Gallium-site lithium neighboring a hydrogen interstitial defect in wurtzite gallium mononitride (charge +1, spin 1, about Cs symmetry, nucleus: Ga with 4 N at 1.93 to 1.95 Å, 1.95 Å from the atom with the most spin, mean of 2 alike, the higher in isotropic coupling's size of 2 such) was studied in DD-PBE0 on HSE06 geometries, where its CQ(⁶⁹Ga) equals 13.6 MHz and its atomic spin population (Voronoi partitioning) equals -0.005 electrons. the gas-phase conversion of Al(CH3)(NH2)2 to Al(NH2)3 via protonolysis by NH3 with release of CH4 was studied in ωB97M-V//ωB97X-D3(BJ), where its κ_Eckart (highest TS, 100 °C) equals 5.2, its κ_Eckart (highest TS, 200 °C) equals 2.6, its κ_Eckart (highest TS, 300 °C) equals 1.9 and its κ_Eckart (highest TS, 400 °C) equals 1.6. Within r2SCAN on HSE06 geometries, indium-site aluminum neighboring indium-site zinc in bixbyite diindium trioxide (space group Ia-3) (charge 0, spin 1/2, on the In site with 6 O at a mean 2.18 Å and the In site with 6 O at a mean 2.19 Å, about C1 symmetry, nucleus: Zn with 4 O at 2.01 to 2.14 Å, part of the defect, 2.65 Å from the atom with the most spin) (remark: a lower, rearranged state exists; the isotropic part lacks core polarization) is found to have a ⁶⁷Zn isotropic hyperfine interaction A_iso of -17.0 MHz and a b(⁶⁷Zn) (hyperfine convention A∥ = a + 2b) of 1.75 MHz. Within r2SCAN, an O atom (bonded to 2 In and 2 Zn; 3.27 Å from the defect) at an O vacancy holding one H (charge -1; as H on metal; the missing O was bonded to 4 Zn; nearest metals Zn at 1.7 Å, Zn at 1.8 Å, Zn at 1.9 Å, Zn at 2.1 Å and Zn at 3.2 Å) in amorphous indium zinc oxide with an atomic In:Zn ratio of 1:5 (remark: not checked against measurements; a learned potential made the glass; it may ionize in a larger cell; metals trap two of the electrons, and in HSE06 such forms are almost never as stable as charge +1; without the cell's charged background, about 0.2 eV higher per unit of positive charge; with the core hole its sign may differ) is found to have an initial-state oxygen 1s core-electron binding energy minus its mean value in the film without defects of 0.06 eV and an O 1s binding energy shift in the initial-state approximation, relative to the same atom without the defect of -0.12 eV. An O atom (bonded to 2 Ga and 1 Zn at 1.82 to 2.06 Å) in amorphous gallium zinc oxide with an atomic Ga:Zn ratio of 1:1 (defect-free, quenched sample 4) was studied in r2SCAN (remark: such values missed their lab check; a learned potential made the glass), where its nuclear quadrupole coupling constant C_Q of ¹⁷O equals 6.00 MHz and its quadrupolar asymmetry parameter ηQ equals 0.32. Within optB88-vdW//rev-vdW-DF2, the reaction WO2Cl2(g) + 1/2 CH3CH2OH(g) → W(s) + CO2(g) + 2 HCl(g) + 1/2 H2O(g) (remark: this method missed its lab check, putting depositions too far uphill) is found to have a reaction energy without zero-point or thermal corrections of 2.20 eV, a reaction free energy ΔG(T = 200 °C, pi = 1 bar for each gas) of 0.84 eV, a reaction free energy ΔG(T = 300 °C, pi = 1 bar for each gas) of 0.60 eV and a reaction free energy ΔG(T = 400 °C, pi = 1 bar for each gas) of 0.35 eV. Within PBEsol, the band of the bend of SiH bonded to three Si (2 modes per cell) at the reacting site after the step GeH3CH3(g) → GeH2CH3* + H* (at the two atoms of one dimer (bare Si and bare Si)) on clean Si(001)-2×1 (2.4 nm² cell) (remark: not checked against measurements; the product may have lower forms; rough, from few k-points) is found to have an integrated IR absorption intensity per cell, summed over both in-plane polarisations of 510 km/mol. Boron-site carbon neighboring a hydrogen interstitial defect in cubic boron nitride (charge +1, spin 1/2, about C3v symmetry) was studied in PBEsol on HSE06 geometries, where its combined contribution of all boron atoms to the net spin magnetisation equals 0.13 electrons, its combined contribution of all carbon atoms to the net spin magnetisation equals 0.41 electrons, its combined contribution of all hydrogen atoms to the net spin magnetisation equals 0.11 electrons and its combined contribution of all nitrogen atoms to the net spin magnetisation equals 0.34 electrons.